DFT results

At the transition-state theory on HSE06-D3(BJ)//r2SCAN+rVV10 level, the reaction N-H* + Hf(NEtMe)4 → N-Hf(NEtMe)3* + HNEtMe (first ligand exchange) on mixed NH2- and H-terminated Si(100)-(2×1), one of each on every dimer, NH2 all on one side of the dimer row (A = 1.18 nm² per surface cell) (remark: r2SCAN+rVV10 missed its lab check on barriers; crowded by its periodic images) shows a lg(k/s⁻¹), adsorbed state → TS, at 100 °C of 8.9, a lg(k/s⁻¹), adsorbed state → TS, at 200 °C of 9.7, a lg(k/s⁻¹), adsorbed state → TS, at 300 °C of 10.2 and a lg(k/s⁻¹), adsorbed state → TS, at 400 °C of 10.5.
At the transition-state theory on HSE06-D3(BJ)//r2SCAN+rVV10 level, the reaction O-Hf(NEtMe)3* → O-HfH(NEtMe)2* + MeN=CHMe (β-hydride elimination; following O-H* + Hf(NEtMe)4 → O-Hf(NEtMe)3* + HNEtMe; the grafted Hf is bonded to one O and one OH of the surface) on α-cristobalite SiO2(101) with single silanols (one OH per surface Si) at 4.9 per nm² (A = 1.63 nm² per surface cell) (remark: not checked against measurements; the products lie above the transition state; the saddle may be that of another motion) shows a log10 k (k in s⁻¹) at 100 °C of -9.5, a log10 k (k in s⁻¹) at 200 °C of -4.8, a log10 k (k in s⁻¹) at 300 °C of -1.7 and a log10 k (k in s⁻¹) at 400 °C of 0.5.